DFT results

Compound & Symmetry & Functional & Calculated onset–gap separation (E_onset − E_gap) [eV] & Photon energy at which the direct absorption coefficient reaches 10 μm⁻¹ [eV] & 589 nm absorption coefficient due to k-conserving transitions [per μm] & Maximum theoretical PV efficiency for a 0.5-micrometer-thick absorber (direct absorption only) [%] \\
\hline
UNiBaS₃ & Cmcm & r²SCAN shifted to the HSE06 gap & 0.03 & 1.43 & 23 & 31.1 \\
AlBiBa₂O₆ & R-3m & r²SCAN shifted to the HSE06 gap & 0.69 & 3.54 & 0.00 & 4.4 \\
C₁₀H₁₂Br₄N₂Pb & C2/m & r²SCAN+rVV10 shifted to the HSE06 gap & 0.13 & 2.63 & 2.1 & 22.0 \\
CuTlRbCl₄ & P2₁/m & r²SCAN+rVV10 shifted to the HSE06 gap & 0.07 & 2.21 & 0.00 & 17.7 \\